When ScNbNi4Al2 (P-6m2) is calculated with HSE06 hybrid DFT, the DOS within ~0.2 eV of EF is 0.600 states/eV per atom, the Voigt–Reuss–Hill shear modulus is 53.53 GPa, the Young's modulus (Voigt–Reuss–Hill average) is 143.9 GPa, the stiffness matrix element C11 is 247.3 GPa, the stiffness matrix element C12 is 120.9 GPa and the stiffness matrix element C13 is 105.5 GPa.
When the Ba-Ir-Rh-In compound BaIrRh2In4 (R-3m) is calculated with HSE06 hybrid DFT, the DOS within ~0.2 eV of EF is 0.409 states/eV per atom, the Voigt–Reuss–Hill shear modulus is 41.83 GPa, the Young's modulus (Voigt–Reuss–Hill average) is 105.4 GPa, the stiffness matrix element C11 is 171.9 GPa, the stiffness matrix element C12 is 65.30 GPa and the stiffness matrix element C13 is 36.76 GPa.
We ran DFT (PBEsol) on Pt2CuAl (P2/m) (-1% uniaxial strain along [001]) and found that its DOS within ~0.2 eV of EF is 0.506 states/eV per atom, its mean Fermi velocity ⟨vF⟩ is 4.886 10⁵ m/s, its energy relative to the unstrained structure is 0.620 meV atom⁻¹ and its uniaxial stress (tension positive) is -1.274 GPa.
We ran WC on the Pt-Pd-Cu compound Pt3Pd2Cu (P-3m1) (at 3 GPa) and found that its DOS within ~0.2 eV of EF is 1.528 states/eV per atom.
We ran DFT (PBEsol) on the V-Rh-Ga-Al compound V2Rh2GaAl (P-6m2) and found that its DOS within ~0.2 eV of EF is 0.584 states/eV per atom, its Voigt–Reuss–Hill shear modulus is 60.34 GPa, its Young's modulus (Voigt–Reuss–Hill average) is 164.6 GPa, its stiffness matrix element C11 is 339.4 GPa, its stiffness matrix element C12 is 174.1 GPa and its stiffness matrix element C13 is 98.33 GPa.
We ran DFT-LDA on the Mn-Ni-Ga compound MnNi5Ga2 (I4/mmm) (remark: not the ground state) and found that its DOS within ~0.2 eV of EF is 0.723 states/eV per atom, its spin polarisation of the electronic states near the Fermi level is -23.14 % and its largest local magnetic moment (spin contribution) is 3.180 μB.
We ran MS2 on NbTl2Br4I2 (I4/mmm) and found that its DOS within ~0.2 eV of EF is 0.924 states/eV per atom.
When Ni2Ir2Ge3Si (Pm) (+3% biaxial strain in the (010) plane) is calculated with DFT (PBEsol), the DOS within ~0.2 eV of EF is 0.408 states/eV per atom, the energy relative to the unstrained structure is 15.96 meV atom⁻¹ and the average in-plane stress (tensile positive) is 4.768 GPa.
We ran DFT (PBEsol) on the Sr-Ni-Co-Sn compound SrNiCoSn2 (P4/nmm) (on the lattice of SrNiIrSn2) and found that its DOS within ~0.2 eV of EF is 0.912 states/eV per atom.
We ran HSE06 hybrid DFT on the Ir-Ti-Al compound IrTi4Al5 (P4/mmm) and found that its DOS within ~0.2 eV of EF is 0.543 states/eV per atom.
When Ta7Mo (Pmmm) is calculated with HSE06 hybrid DFT, the DOS within ~0.2 eV of EF is 0.792 states/eV per atom.
We ran DFT-LDA on Hf2SnS4Te2 (P3m1) (-1.6% biaxial strain in the (0001) plane) and found that its DOS within ~0.2 eV of EF is 0.293 states/eV per atom.